Calculated properties

1. Ga3N2P (space group P3m1): PBEsol electronic density of states near the Fermi level (within about 0.4 eV) 0.061 states/eV per atom
2. Ba3P (space group P-31m): r2SCAN electronic density of states near the Fermi level (within about 0.4 eV) 1.093 states/eV per atom
3. iron nickel silicide (FeNiSi<sub>4</sub>) (space group R-3m): LDA electronic density of states near the Fermi level (within about 0.4 eV) 0.428 states/eV per atom
4. B1 indium phosphide: PBE (remark: doubtful) electronic density of states near the Fermi level (within about 0.4 eV) 0.506 states/eV per atom
5. V<sub>2</sub>NbBC<sub>2</sub> (space group P3m1): WC electronic density of states near the Fermi level (within about 0.4 eV) 0.512 states/eV per atom
6. TlAlPSb (space group P3m1): PBEsol electronic density of states near the Fermi level (within about 0.4 eV) 0.246 states/eV per atom
7. intermetallic ScAg<sub>2</sub> (space group I4/mmm), Hf<sub>Sc</sub> center, 11.1% Hf: PBE electronic density of states near the Fermi level (within about 0.4 eV) 0.431 states/eV per atom
8. platinum palladium nickel germanide (PtPd<sub>2</sub>NiGe<sub>4</sub>) (space group Pm): vdW-DF electronic density of states near the Fermi level (within about 0.4 eV) 0.324 states/eV per atom
9. ordered W<sub>0.5</sub>Mo<sub>0.5</sub>Al<sub>5</sub> (space group P312), V<sub>Al</sub><sup>0</sup> center (site 2 of 5), 36-atom cell: PBE electronic density of states near the Fermi level (within about 0.4 eV) 0.282 states/eV per atom
10. intermetallic FeCoNi<sub>2</sub> (space group Cm): WC electronic density of states near the Fermi level (within about 0.4 eV) 1.274 states/eV per atom, spin polarisation near the Fermi level -44.83 %, max. atomic spin moment m<sub>s</sub> 2.292 μ_B
11. 4H-niobium diselenide (space group P-6m2): LDA+SOC electronic density of states near the Fermi level (within about 0.4 eV) 0.743 states/eV per atom
12. intermetallic Fe<sub>5</sub>Pt<sub>2</sub>Ni<sub>3</sub> (space group P4/mmm): r2SCAN+rVV10 electronic density of states near the Fermi level (within about 0.4 eV) 0.654 states/eV per atom, spin polarisation near the Fermi level -54.42 %, max. atomic spin moment m<sub>s</sub> 3.074 μ_B
13. ordered PtPdGe<sub>0.5</sub>Si<sub>1.5</sub> (space group Pm), Bi<sub>Si</sub> center (site 3 of 3), under -1.6% of biaxial strain in the (001) plane (on the ordered crystal's own axes), 16.7% Bi: r2SCAN electronic density of states near the Fermi level (within about 0.4 eV) 0.348 states/eV per atom
14. titanium tungsten silicide (Ti<sub>3</sub>WSi<sub>8</sub>) (space group C2), V<sub>Ti</sub><sup>0</sup> center (site 2 of 2), 36-atom cell: r2SCAN electronic density of states near the Fermi level (within about 0.4 eV) 0.315 states/eV per atom
15. zirconium tin lead hydride (Zr<sub>2</sub>SnPbH<sub>6</sub>) (space group Amm2): LDA electronic density of states near the Fermi level (within about 0.4 eV) 0.208 states/eV per atom
16. intermetallic PdCu<sub>3</sub> (space group P4/mmm), Pd<sub>Cu</sub><sup>0</sup> center (site 2 of 2), under -2% of biaxial strain in the (001) plane, 32-atom cell: PBEsol electronic density of states near the Fermi level (within about 0.4 eV) 0.374 states/eV per atom
17. SnSTe (space group P3m1), Ga<sub>Sn</sub> center (site 2 of 4), 25% Ga: r2SCAN electronic density of states near the Fermi level (within about 0.4 eV) 0.316 states/eV per atom
18. WN (space group P63mc), C substituting for N, 1 in 18: r2SCAN electronic density of states near the Fermi level (within about 0.4 eV) 0.629 states/eV per atom
19. niobium monosulfide (space group P-3m1): WC electronic density of states near the Fermi level (within about 0.4 eV) 0.632 states/eV per atom
20. rock-salt ZrN (space group Fm-3m), Hf substituting for Zr, 1 in 16: LDA electronic density of states near the Fermi level (within about 0.4 eV) 0.320 states/eV per atom
21. lead germanide (PbGe) (space group F-43m): PBE electronic density of states near the Fermi level (within about 0.4 eV) 0.213 states/eV per atom
22. niobium nitride (space group Amm2), V<sub>Nb</sub><sup>0</sup> center, under -0.75% of biaxial strain in the (11-20) plane, 32-atom cell: PBE electronic density of states near the Fermi level (within about 0.4 eV) 0.234 states/eV per atom
23. intermetallic Cu<sub>3</sub>Au<sub>5</sub> (space group I4/mmm), Au<sub>Cu</sub><sup>0</sup> center (next to 8 Au and 4 Cu), 32-atom cell: PW91 electronic density of states near the Fermi level (within about 0.4 eV) 0.272 states/eV per atom
24. ordered W<sub>0.25</sub>Mo<sub>0.75</sub>Te<sub>2</sub> (space group Pm): rev-vdW-DF2 electronic density of states near the Fermi level (within about 0.4 eV) 0.347 states/eV per atom